Calculated properties

r2SCAN gives trigonal La3O4 (P-3m1) (remark: the magnetic order is undecided) a magnetic moment of 0.14 μB per atom.
r2SCAN gives rhombohedral Ge6Sb (R-3m) a magnetic moment of 0.00 μB per atom.
r2SCAN predicts that monoclinic Ti3Mn5Al (C2/m) has a magnetic moment of 0.32 μB per atom.
r2SCAN gives tetragonal FeGaAl2 (P42/mnm) a magnetic moment of 0.00 μB per atom.
r²SCAN+U predicts that fresnoite-type K2V3O8 (remark: the magnetic order is undecided) has a magnetic moment of 0.08 μB per atom.
r2SCAN predicts that orthorhombic Dy2MgS4 (Pbam) (remark: 4f moments left out) has a magnetic moment of 0.00 μB per atom.
r²SCAN+rVV10 predicts that trigonal Ni2TeS2 (P-3) has a magnetic moment of 0.04 μB per atom.
r²SCAN+U predicts that monoclinic CaLuV2O6 (P21) (remark: the magnetic order is undecided) has a magnetic moment of 0.30 μB per atom.
r²SCAN+rVV10 predicts that hexagonal Ni2InSb3 (P-6m2) has a magnetic moment of 0.00 μB per atom.
r2SCAN predicts that Cu2Ru2O5 (P-1) has a magnetic moment of 0.00 μB per atom.
r2SCAN predicts that orthorhombic SrPtAs2O5 (Pnma) has a magnetic moment of 0.00 μB per atom.
r²SCAN+rVV10 predicts that monoclinic InGeSb (C2/m) has a magnetic moment of 0.00 μB per atom.
r2SCAN gives tetragonal Y3MoN5 (P4/nmm) a magnetic moment of 0.00 μB per atom.
r²SCAN+U predicts that AuV3O6 (P21) (remark: the magnetic order is undecided) has a magnetic moment of 0.30 μB per atom.
r2SCAN gives rhombohedral BeW2CN2 (R3m) a magnetic moment of 0.00 μB per atom.
r2SCAN predicts that tetragonal ScRuMoO6 (P-421m) (remark: the magnetic order is undecided) has a magnetic moment of 0.11 μB per atom.
r²SCAN+rVV10 predicts that Sb2SiSe5 (C2/m) has a magnetic moment of 0.00 μB per atom.
r2SCAN predicts that triclinic Y2MoO5 (P-1) (remark: the magnetic order is undecided) has a magnetic moment of 0.04 μB per atom.
r2SCAN gives trigonal Fe6CoIrPt (P-3m1) a magnetic moment of 2.36 μB per atom.
r2SCAN predicts that tetragonal ScTa2Os4IrB2 (P4/mbm) has a magnetic moment of 0.00 μB per atom.
r2SCAN predicts that rhombohedral ScZrN (R3m) (remark: the magnetic order is undecided) has a magnetic moment of 0.00 μB per atom.
r²SCAN+D4 predicts that marcasite-type CoTe2 has a magnetic moment of 0.33 μB per atom.
r2SCAN predicts that hexagonal FeCo3Ni2 (P-62m) has a magnetic moment of 1.56 μB per atom.
r2SCAN gives tetragonal LuFe2Ge2 (I4/mmm) a magnetic moment of 1.05 μB per atom.
r2SCAN gives rhombohedral PbMgO3 (R3c) a magnetic moment of 0.00 μB per atom.
r²SCAN+rVV10 predicts that trigonal Mo3PN4 (P-31m) has a magnetic moment of 0.00 μB per atom.
r²SCAN+U predicts that beta-CrPO4 (Cmcm) has a magnetic moment of 0.00 μB per atom.
r²SCAN+rVV10 predicts that monoclinic YAuF6 (C2/m) has a magnetic moment of 0.00 μB per atom.
r2SCAN gives SrCaAgF5 (Pmmn) a magnetic moment of 0.00 μB per atom.
r2SCAN predicts that RbAu (P-43n) has a magnetic moment of 0.00 μB per atom.
r2SCAN predicts that orthorhombic Ag2IrGa (Amm2) has a magnetic moment of 0.00 μB per atom.
r2SCAN predicts that hexagonal Ti2Co12P7 (P-6) has a magnetic moment of 0.35 μB per atom.